Calculated properties

compound  space group  system  method  remark  CBM effective mass [m₀]
SrCO₃ (strontium carbonate)  R32, no. 155  -  r2SCAN  -  0.66
Cu₃Al₃SiSe₈  P-4, no. 81  -  TASK  doubtful  0.43
ScOCl (scandium oxychloride)  Pmmn, no. 59  -  r2SCAN+D3(BJ)  doubtful  1.81
ThNAt  P4/nmm, no. 129  2D sheet, 3-layer-thick film  r2SCAN+D3(BJ)  -  0.55
Na₂MoCl₂F₄  C2/m, no. 12  -  PBEsol  doubtful  8.34
BiSeI (bismuth selenoiodide)  Pnma, no. 62  -  r2SCAN  -  0.33
BaYAgSSe₂  Cmcm, no. 63  -  r2SCAN  -  0.60
Al5P2Sb3  Imm2  -  PBEsol  -  0.35
HfMoO₄  I4₁/amd, no. 141  -  PBEsol  -  0.87
Ga₆P₅As  C2, no. 5  -  r2SCAN+D3(BJ)-ATM  doubtful  0.40
Bi₂Sb₄S₄Te₅  Cm, no. 8  -  r2SCAN+D3(BJ)  doubtful: the gap is so narrow that the bands may be inverted  0.15
ordered SnS₀.₅Se₁.₅  Cm, no. 8  -  HLE16  doubtful  0.72
YTlSeTe  P-6m2, no. 187  -  HSEsol  -  0.39
Ca₆Si₂NF  Fm-3m, no. 225  -  r2SCAN  -  0.09
Na₁₀AsPO₈Te₂  P-4m2, no. 115  -  HSE06  -  0.36
SrCaSb₂O₂Se₃  Cm, no. 8  -  SCAN  doubtful  0.34
CrAlSe3  P21/m  -  rVV10  -  1.43
BaTa₂Se₅S  Cm, no. 8  -  optB88-vdW  doubtful  0.80
GaSc₂N₃  Imm2, no. 44  -  PBEsol  doubtful: it relaxed to a cell whose proportions differ from the given one's by over 8%  0.69
Zn₁₂Sb₅As₃O₂₄  P1, no. 1  -  r2SCAN  -  2.53
SrVSbO₆  Cm, no. 8  -  vdW-DF2  doubtful  3.57
ordered Mg₀.₄Cd₀.₆Se₀.₄Te₀.₆  I-4m2, no. 119  -  r2SCAN  -  0.16
NpO₂F₂ (neptunyl fluoride)  R-3m, no. 166  2D sheet, 2-layer-thick film  HSE06+D3(BJ)  doubtful  6.69
ordered Sn₀.₅Si₀.₅O₂  P6₃mc, no. 186  -  PBEsol  -  0.48
tetragonal double perovskite Cs₂AgAuCl₆  -  -  HSE06  doubtful: two programs disagree under PBEsol  0.78
Pb2GeTe2Se  C2/c  -  r2SCAN  -  0.14
Lu₃InS₆  R-3, no. 148  -  PBEsol  -  0.69
HgTeCl  P-1, no. 2  2D sheet, 4-layer-thick film  r2SCAN+D3(BJ)+SOC  -  0.21
ordered ZnS₀.₂Se₀.₈  I-4, no. 82  -  PBEsol+D3(BJ)  -  0.11
ordered AlAs₀.₄Sb₀.₆  Cm, no. 8  -  rev-vdW-DF2  -  0.36
Pb₂CdO₂Cl₂  C2/m, no. 12  2D sheet, 1 layer thick  r2SCAN+rVV10  -  0.77
Zr₂Ni₂InSb  I-42d, no. 122  -  r2SCAN  doubtful  0.55